Computed values

| Formula | Symmetry | System | Theory | Remark | Result |
|---|---|---|---|---|---|
| W(110) (clean surface) | - | HfCl4 adsorbed on a full inhibitor layer of HCOOH (bound by HCOOH → CHO2* + ½ H2; 7.4 per nm²), less one molecule per cell,, 1.48 nm² supercell | transition-state theory on rev-vdW-DF2//r2SCAN+rVV10 | not checked against measurements; with estimated vibrations | molecular desorption activation energy from the local Arrhenius slope at 250 °C 1.49 eV; 150 °C rate constant for desorption as the intact molecule, as log10(k/s⁻¹) 0.6; 250 °C rate constant for desorption as the intact molecule, as log10(k/s⁻¹) 4.0; 350 °C rate constant for desorption as the intact molecule, as log10(k/s⁻¹) 6.3 |
| rock salt-type AlN:Ca,Ge (8.33% Ca, 8.33% Ge, relative to all cations) | - | fully relaxed Al₄₀Ca₄Ge₄N₄₈ supercell, one special quasi-random structure | r2SCAN+rVV10 | - | effective number of nearest neighbors of N 5.7; average bond length l_av of N 2.046 angstrom |
| amorphous InZnO_x (In/Zn = 1/2) | - | O atom (bonded to 2 In and 3 Zn at 2.07 to 2.60 Å), defect-free quenched configuration #1 | r2SCAN with semicore states | such values missed their lab check; a learned potential made the glass | electric quadrupole coupling constant C_Q of the O-17 nucleus -2.63 MHz |
| nitrogen substituting for oxygen in amorphous gallium zinc oxide with Ga:Zn = 2:1 | - | at the position of a host O atom formerly bound to Ga (1.84 Å), Ga (1.86 Å) and Ga (1.87 Å) | DD-PBE0 | a learned potential made the glass; not checked against measurements, and a related check on crystals missed; one site in one model | (+1/-1) defect level below the bottom of the conduction band 2.20 eV; (+1/-1) defect level above the top of the valence band 2.46 eV |
| amorphous InGaZnO₄ | - | Ga atom (with a share of the trapped electrons; neighbours O at 1.84, 1.87 and 1.88 Å; nearest metal In at 2.63 Å; 5.1 Å from the defect) at interstitial H (charge -1; as a hydroxyl; nearest metals Zn at 2.3 Å, Ga at 2.3 Å, In at 2.6 Å, Ga at 2.7 Å and Ga at 3.2 Å) | HSE06 ΔSCF on r2SCAN geometries | not checked against measurements; a learned potential made the glass; it may ionize in a larger cell; metals trap two of the electrons, and in HSE06 such forms are almost never as stable as charge +1; includes a lasting rearrangement of the glass; without the cell's charged background, about 0.2 eV higher per unit of positive charge | Ga 2p core-level shift (CLS) from the mean Ga binding energy in the pristine film -1.03 eV |
| the aqueous conversion of [InCl(OH)(H2O)4]⁺ (octahedral, singlet) to [InCl(OH)(H2O)3]⁺ (trigonal bipyramidal, singlet) | - | balanced by liquid water | PBE0-D3(BJ)/SMD//B3LYP-D4 with no outer waters | not checked against measurements | ΔG° at 25 °C 6.2 kJ mol⁻¹ |
| one Mo atom on free-standing monolayer 1H-MoS2 with Nb in place of one Mo | - | - | rev-vdW-DF2 on r2SCAN+rVV10 geometries | the same calculation in r2SCAN+rVV10 missed its lab check; a lower state that displaces an atom of the sheet isn't counted | E_ads at the most favorable site, referenced to the isolated atom, positive for binding 3.05 eV; energy of the lowest-energy site referenced to the adatom on the pristine sheet -1.34 eV |
| AlN(0001) with every outermost Al singly capped (NH₂:NH₃ = 3:1), following NH₂ → Cl ligand exchange at 1.0 nm⁻² | - | 1.00 nm² surface cell | r2SCAN+rVV10 | the polar slab has an unscreened field | number of broken back bonds per cell 0.0 |
| the aqueous cleavage of the Si-N bond of Si(OH)3-N(SiH3)2 (a cluster model of silicon nitride) by HF | - | 3 further explicit waters, etchant at 1 mol/L, associative path | PBE0-D3(BJ)/SMD//B3LYP-D4 | this method missed its lab check | Gibbs energy change ΔG for forming the prereaction complex from the separated reactants at 25 °C 13.9 kJ mol⁻¹; ΔG(separated reactants → TS1) for Si-F formation with 2 H transfers at 25 °C 63.1 kJ mol⁻¹; G(first intermediate, adduct) − G(separated reactants) at 25 °C 42.6 kJ mol⁻¹; relative free energy of the second transition structure (H transfer) at 25 °C, with the sum of the isolated reactants set to zero 59.4 kJ mol⁻¹; Gibbs free energy change from the separated reactants to the second intermediate, an adduct, at 25 °C 21.8 kJ mol⁻¹; Gibbs free energy change from the isolated reactants to transition state 3 (silicon–nitrogen bond scission) at 25 °C 22.5 kJ mol⁻¹ |
| methylated amorphous SiO₂ with 2.8 × 10¹⁴ Si-CH₃/cm² and 1.4 × 10¹⁴ OH/cm² (SiOCH model) | - | (dimethylamino)dimethyl(3,3,3-trifluoropropyl)silane adsorbed, 1.45 nm² supercell | r2SCAN+rVV10 | one patch of a glass that a learned potential made; the slab may have a lower form | shortest distance from the molecule's N to the surface's H 1.65 angstrom; net Bader charge of the adsorbed molecule 0.07 e |
| YPd | Cmcm | - | HSE06 hybrid DFT | not checked against measurements | specific Sharvin conductance, (001) plane 0.738 ×10¹⁵ S/m²; specific Sharvin conductance, (100) plane 0.546 ×10¹⁵ S/m²; specific Sharvin conductance, (010) plane 0.393 ×10¹⁵ S/m²; specific Sharvin conductance, (110) plane 0.550 ×10¹⁵ S/m²; specific Sharvin conductance, (101) plane 0.676 ×10¹⁵ S/m²; specific Sharvin conductance, (011) plane 0.693 ×10¹⁵ S/m² |
| Pd₂CaP₂ | I4/mmm | monocrystalline, zero surface specularity, mean over crystallographic orientations | r2SCAN + a Boltzmann size-effect model | not checked against measurements; its bulk resistivity comes from a calculation that missed its lab check | thin-film resistivity at 295 K and 5 nm thickness 39.7 uOhm cm; thin-film resistivity at 295 K and 10 nm thickness 32.2 uOhm cm; thin-film resistivity at 295 K and 20 nm thickness 28.2 uOhm cm; thin-film resistivity at 295 K and 50 nm thickness 25.8 uOhm cm |
| reactant complex of the gas-phase ligand exchange Ti(N(CH3)2)2Cl2 + AlH3 → TiH(N(CH3)2)Cl2 + AlH2(N(CH3)2) | - | singlet state | r2SCAN-D4//ωB97X-D3(BJ) | not checked against measurements | H_rel (298 K, separated reactants as zero) -95.8 kJ mol⁻¹ |
| TiSi₂ | Fddd | lanthanum diffusion by exchange with a vacancy, substitutional on the Si site, paired with V_Si, lattice parameters a < b < c | PBEsol on r2SCAN geometries | not checked against measurements; activation energies built on it missed their lab check | E_m (3D) 2.19 eV; highest saddle-point energy for solute jumps, relative to the most stable solute–vacancy pair 1.43 eV |
| amorphous InGaO_x (In/Ga = 3/1) | - | O atom (of a hydroxyl; neighbours Ga at 1.92 Å (which has 4 O), Ga at 2.22 Å (5 O), In at 2.47 Å (4 O); H at 0.969 Å; 0.97 Å from the defect) at interstitial H (charge -1; as a hydroxyl; nearest metals Ga at 2.4 Å, Ga at 2.5 Å, In at 2.7 Å, Ga at 2.8 Å and In at 3.0 Å) | HSE06 ΔSCF on r2SCAN geometries | a learned potential made the glass; it may ionize in a larger cell; metals trap two of the electrons, and in HSE06 such forms are almost never as stable as charge +1; includes a lasting rearrangement of the glass; without the cell's charged background, about 0.2 eV higher per unit of positive charge | O 1s core-level shift (CLS) from the mean O binding energy in the pristine film 1.98 eV |
| fluorinated wurtzite ZnO(10-10), with 11.9 F per nm² | - | ligand transfer F* + HBr → Br* + HF, which hands Br to a top Zn atom (originally bonded to 4 F and 1 O), 1.34 nm² cell | RPBE//r2SCAN+rVV10 | r2SCAN+rVV10 missed its lab check on barriers; a higher saddle may lie on the way; the saddle covers only a later part of the step; the surface is metastable, as it has a lower form | activation barrier relative to the adsorbed state 0.32 eV; transition-state energy vs. reactants at infinite separation 0.60 eV; overall barrier height with desorption, max(E_j − E_i) for state j after state i 0.60 eV |
| alpha-Al₂O₃ | R3̄c | arsenic replacing oxygen (As_O) | r2SCAN with HSE06 band edges | a further charge may be stable; this method missed its lab check | highest stable charge state 5 e; lowest stable charge state -1 e |
| nonpolar layered hexagonal AlN in which the layers are held flat and indium substitutes for 8.33% of all cations while occupying only alternate basal layers | - | no applied stress or strain, modeled with an Al₄₄In₄N₄₈ cell | DFT (PBEsol) | not checked against measurements | a 3.334 angstrom; c 4.242 angstrom |
| the aqueous cleavage of the Si-O bond of Si(OSiH3)2F-OSiH3 (a cluster model of SiO2) by water (helped by F⁻) | - | 3 further explicit waters, etchant at 1 mol/L, associative path | ωB97M-V/C-PCM//B3LYP-D4 | this method missed its lab check | Gibbs energy change ΔG for forming the prereaction complex from the separated reactants at 25 °C 28.3 kJ mol⁻¹; free energy of the Si–O bond-forming transition state TS1 relative to the isolated reactants at 25 °C 48.4 kJ mol⁻¹; G(first intermediate, adduct) − G(separated reactants) at 25 °C 35.8 kJ mol⁻¹; G(TS2, 2 H transfers) − G(separated reactants) at 25 °C 46.0 kJ mol⁻¹; Gibbs free energy change from the separated reactants to the second intermediate, an adduct, at 25 °C 34.2 kJ mol⁻¹; Gibbs energy of the third activated complex (breaking of the Si-O bond and transfer of H) minus that of the separated reactants at 25 °C 43.3 kJ mol⁻¹ |
| amorphous InZnO_x (In/Zn = 1/1) | - | O atom (bonded to 3 In and 1 Zn; 1.57 Å from the defect) at interstitial H (charge +1; as a hydroxyl; nearest metals Zn at 2.4 Å, Zn at 2.6 Å, In at 2.6 Å, In at 2.8 Å and In at 3.0 Å) | r2SCAN meta-GGA | such values missed their lab check; a learned potential made the glass | electric quadrupole coupling constant C_Q of the O-17 nucleus 2.49 MHz; quadrupolar asymmetry parameter η_Q 0.86 |
| Ru2Al3 | I4/mmm | jump of one host Al atom into a neighboring Al vacancy, 2.7 Å jump with fractional vector -0.5, -0.5, -0.11, from the 4e Al site to an equivalent one | PBEsol + a wind-force scattering model | the same calculation in r2SCAN missed its lab check; its sign is often wrong in transition metals | electron-wind coefficient K = Z*_wind ρ for current along the jump (negative for a push along the electron flow) -111 uOhm cm |
| 4H-SiC | - | gold replacing carbon (Au_C), 4H polytype, C(h) site, q = +1, no phonon-carrier scattering, defect concentration 1×10²⁰ cm⁻³ | HSE06 (partly with r2SCAN force constants) + T-matrix and Boltzmann transport | the same calculation in r2SCAN missed its lab check on dopants that give free carriers; from a small supercell, whose images affect the defect strongly | mean inverse phonon lifetime at 2 THz from the defect mass difference alone 5.2 ns⁻¹; mean inverse phonon lifetime at 3 THz from the defect mass difference alone 70 ns⁻¹; mean inverse phonon lifetime at 4 THz from the defect mass difference alone 840 ns⁻¹; mean inverse phonon lifetime at 6 THz from the defect mass difference alone 130 ns⁻¹; mean inverse phonon lifetime at 8 THz from the defect mass difference alone 63 ns⁻¹; mean inverse phonon lifetime at 12 THz from the defect mass difference alone 80 ns⁻¹ |
| V2N | P-31m | dissolved Ru, rich limits set by the pure elements or spontaneous vacancies, ignoring other compounds | PBEsol on r2SCAN geometries | not checked against measurements | Q_int (equilibrium, V-rich, from the most stable site) 4.82 eV; Q_int (equilibrium, N-rich, from the most stable site) 6.50 eV |
| Si(100)-(2×1), with one H on each dimer atom | - | PCl3 adsorbed, 1.18 nm² cell | transition-state theory on HSE06-D3(BJ)//r2SCAN+rVV10 | not checked against measurements | 150 °C rate constant for desorption as the intact molecule, as log10(k/s⁻¹) 11.6; 250 °C rate constant for desorption as the intact molecule, as log10(k/s⁻¹) 12.4; 350 °C rate constant for desorption as the intact molecule, as log10(k/s⁻¹) 12.9 |